DFT results

Crystal & Space group & Theory & Result \\
\hline
monoclinic HfZr2Pt2Se10 (hafnium zirconium platinum selenide) & C2/m & PET-MAD-S 1.6+D3(BJ) (machine-learned potential) & Voigt–Reuss–Hill shear modulus 16.47 GPa; polycrystalline Young's modulus (Hill) 42.12 GPa; highest Γ-point phonon frequency of the simulation cell 245.7 cm-1; formation energy referenced to the C2/m phases of Hf3Pt2Se10 and Zr3Pt2Se10 -1.982 meV/atom; Poisson's ratio ν_H in the Hill approximation 0.278 \\
monoclinic ordered CsUHf0.5Ti0.5Te5 & P2/m & PET-OMat-S (machine-learned potential) & Voigt–Reuss–Hill shear modulus 10.54 GPa; polycrystalline Young's modulus (Hill) 25.88 GPa; highest Γ-point phonon frequency of the simulation cell 221.6 cm-1; formation energy referenced to the Pmma phases of CsUTiTe5 and CsUHfTe5 0.380 meV/atom; Poisson's ratio ν_H in the Hill approximation 0.227; speed of sound (longitudinal, polycrystalline) 2.148 km/s \\
Ta3VMn4Co8 & Pm-3m & MACE-MPA-0 (machine-learned potential) & Voigt–Reuss–Hill shear modulus 51.58 GPa; polycrystalline Young's modulus (Hill) 142.0 GPa; highest Γ-point phonon frequency of the simulation cell 248.7 cm-1; formation energy referenced to the Fm-3m phases of TaMnCo2 and VMnCo2 14.25 meV/atom; Poisson's ratio ν_H in the Hill approximation 0.377; speed of sound (longitudinal, polycrystalline) 5.035 km/s \\
trigonal NaSrLaF6 (sodium strontium lanthanum fluoride) & P3 & SevenNet-0 (machine-learned potential) & Voigt–Reuss–Hill shear modulus 31.39 GPa; polycrystalline Young's modulus (Hill) 80.52 GPa; C11 94.45 GPa; C12 39.35 GPa; C13 43.19 GPa; C33 119.3 GPa \\
trigonal ScGa2F9 (scandium gallium fluoride) & P-3m1 & PET-MAD-S 1.6 (machine-learned potential) & Voigt–Reuss–Hill shear modulus 52.97 GPa; polycrystalline Young's modulus (Hill) 137.4 GPa; highest Γ-point phonon frequency of the simulation cell 692.6 cm-1; Poisson's ratio ν_H in the Hill approximation 0.297; speed of sound (longitudinal, polycrystalline) 7.302 km/s; transverse sound velocity v_t of the polycrystalline aggregate 3.923 km/s \\
triclinic Ti5V3O16 (titanium vanadium oxide) & P1 & MACE-MPA-0 (machine-learned potential) & Voigt–Reuss–Hill shear modulus 69.25 GPa; polycrystalline Young's modulus (Hill) 183.5 GPa; highest Γ-point phonon frequency of the simulation cell 772.7 cm-1; formation energy referenced to the Pbca phases of TiO2 and VO2 3.020 meV/atom; Poisson's ratio ν_H in the Hill approximation 0.325; speed of sound (longitudinal, polycrystalline) 8.101 km/s \\
RbNaMgCdBi2 & Pmm2 & r²SCAN & Voigt–Reuss–Hill shear modulus 9.49 GPa; polycrystalline Young's modulus (Hill) 24.12 GPa; formation energy referenced to the P4mm phases of RbNaMg2Bi2 and RbNaCd2Bi2 -5.984 meV/atom; Poisson's ratio ν_H in the Hill approximation 0.271; speed of sound (longitudinal, polycrystalline) 2.367 km/s; transverse sound velocity v_t of the polycrystalline aggregate 1.327 km/s \\
triclinic Ni12AlAgCu2 intermetallic & P-1 & SevenNet-l3i5 (machine-learned potential) & Voigt–Reuss–Hill shear modulus 62.07 GPa; polycrystalline Young's modulus (Hill) 168.2 GPa; highest Γ-point phonon frequency of the simulation cell 311.5 cm-1; formation energy referenced to the C2/m phases of Ni6AgCu and Ni6AlCu -0.203 meV/atom; Poisson's ratio ν_H in the Hill approximation 0.355; speed of sound (longitudinal, polycrystalline) 5.620 km/s \\
Ba2Au2SnAs & P-6m2 & MACE-MPA-0 (machine-learned potential) & Voigt–Reuss–Hill shear modulus 22.54 GPa; polycrystalline Young's modulus (Hill) 57.04 GPa; C11 83.92 GPa; C12 38.22 GPa; C13 21.40 GPa; C33 51.81 GPa \\
rhombohedral CaSnN2 (calcium tin nitride) & R-3m & GGA-PBEsol & Voigt–Reuss–Hill shear modulus 97.72 GPa; polycrystalline Young's modulus (Hill) 241.7 GPa; C11 301.0 GPa; C12 98.03 GPa; C13 72.32 GPa; C33 290.4 GPa \\
triclinic Al2SeTe3Zn & P1 & PET-OMat-S (machine-learned potential) & Voigt–Reuss–Hill shear modulus 20.20 GPa; polycrystalline Young's modulus (Hill) 49.89 GPa; Poisson's ratio ν_H in the Hill approximation 0.235; speed of sound (longitudinal, polycrystalline) 3.562 km/s; transverse sound velocity v_t of the polycrystalline aggregate 2.098 km/s; θ_D from the mean sound velocity 222.7 K \\
Cs2AgCoI5Cl & Cm & SevenNet-l3i5+D3(BJ) (machine-learned potential) & Voigt–Reuss–Hill shear modulus 4.74 GPa; polycrystalline Young's modulus (Hill) 12.72 GPa; highest Γ-point phonon frequency of the simulation cell 197.1 cm-1; formation energy referenced to the P-3m1 phases of Cs2AgCoCl6 and Cs2AgCoI6 8.370 meV/atom; Poisson's ratio ν_H in the Hill approximation 0.342; speed of sound (longitudinal, polycrystalline) 1.982 km/s \\
MgCu2GeSe4 & I-42m & PET-OMat-S (machine-learned potential) & Voigt–Reuss–Hill shear modulus 23.29 GPa; polycrystalline Young's modulus (Hill) 61.33 GPa; C11 76.27 GPa; C12 48.74 GPa; C13 45.07 GPa; C33 72.95 GPa \\
trigonal Br6MgRbSb & P312 & GGA-PBEsol & Voigt–Reuss–Hill shear modulus 4.99 GPa; polycrystalline Young's modulus (Hill) 13.24 GPa; C11 26.49 GPa; C12 14.18 GPa; C13 9.45 GPa \\
monoclinic O10SnTi2Zn2Zr & Cm & rigid-ion Morse (force field) & Voigt–Reuss–Hill shear modulus 73.56 GPa; polycrystalline Young's modulus (Hill) 190.9 GPa; highest Γ-point phonon frequency of the simulation cell 1074 cm-1; formation energy referenced to the Cm phases of Zn2ZrTi3O10 and Zn2ZrSn3O10 6.077 meV/atom; Poisson's ratio ν_H in the Hill approximation 0.297; speed of sound (longitudinal, polycrystalline) 7.159 km/s \\
tetragonal Al2BGaN4 & I-4 & PET-MAD-S 1.6+D3(BJ) (machine-learned potential) & Voigt–Reuss–Hill shear modulus 153.9 GPa; polycrystalline Young's modulus (Hill) 377.4 GPa; C11 366.1 GPa; C12 158.7 GPa; C13 168.1 GPa; C33 343.4 GPa \\
Fe2PdNi & I4/mmm & EAM (force field) & Voigt–Reuss–Hill shear modulus 44.43 GPa; polycrystalline Young's modulus (Hill) 121.2 GPa; C11 170.0 GPa; C12 137.5 GPa; C13 133.9 GPa; C33 182.8 GPa \\
orthorhombic Al3CuGe2InMg2 & Amm2 & PET-OMat-S (machine-learned potential) & Voigt–Reuss–Hill shear modulus 24.40 GPa; polycrystalline Young's modulus (Hill) 64.68 GPa; highest Γ-point phonon frequency of the simulation cell 289.5 cm-1; formation energy referenced to the P-62m phases of Mg3CuAl3Ge2 and In3CuAl3Ge2 21.30 meV/atom; Poisson's ratio ν_H in the Hill approximation 0.326; speed of sound (longitudinal, polycrystalline) 4.563 km/s \\
cubic ordered InSb0.75P0.25 & P-43m & MACE-MPA-0 (machine-learned potential) & Voigt–Reuss–Hill shear modulus 17.89 GPa; polycrystalline Young's modulus (Hill) 47.28 GPa; highest Γ-point phonon frequency of the simulation cell 271.0 cm-1; formation energy referenced to the F-43m phases of InP and InSb 18.08 meV/atom; Poisson's ratio ν_H in the Hill approximation 0.322; empirically estimated Vickers hardness 2.701 GPa \\
rock-salt CaSe & - & GGA-PBEsol & Voigt–Reuss–Hill shear modulus 34.70 GPa; polycrystalline Young's modulus (Hill) 85.19 GPa; C11 118.6 GPa; C12 18.85 GPa; C44 27.12 GPa; Poisson's ratio ν_H in the Hill approximation 0.228 \\
LaInAl & Pnma & SevenNet-0 (machine-learned potential) & Voigt–Reuss–Hill shear modulus 11.97 GPa; polycrystalline Young's modulus (Hill) 33.48 GPa; Poisson's ratio ν_H in the Hill approximation 0.398 \\
tetragonal Ta5W4Pt intermetallic & P4/mmm & EAM (force field) & Voigt–Reuss–Hill shear modulus 90.03 GPa; polycrystalline Young's modulus (Hill) 238.6 GPa; C11 318.4 GPa; C12 179.9 GPa; C13 184.1 GPa; C33 314.3 GPa \\
trigonal BaLaPd2Ga2 intermetallic & P-3m1 & MACE-MPA-0 (machine-learned potential) & Voigt–Reuss–Hill shear modulus 16.96 GPa; polycrystalline Young's modulus (Hill) 46.05 GPa; C11 83.83 GPa; C12 53.63 GPa; C13 42.01 GPa; C33 58.49 GPa \\
Li2ZnGeO4 & Pmn21 & MACE-MPA-0 (machine-learned potential) & Voigt–Reuss–Hill shear modulus 43.16 GPa; polycrystalline Young's modulus (Hill) 111.0 GPa; Poisson's ratio ν_H in the Hill approximation 0.286; speed of sound (longitudinal, polycrystalline) 6.040 km/s; transverse sound velocity v_t of the polycrystalline aggregate 3.305 km/s; θ_D from the mean sound velocity 488.4 K \\